BaYAgSe3 (Cmcm, orthorhombic) / r2SCAN+rVV10 / electron effective mass 0.68 mₑ
LaTiSbO6 (P312, trigonal) / r²SCAN / mass per unit volume 5.48 g/cm^3 / decomposition energy (negative if stable) 8 meV/atom / cohesion energy 5.98 eV/atom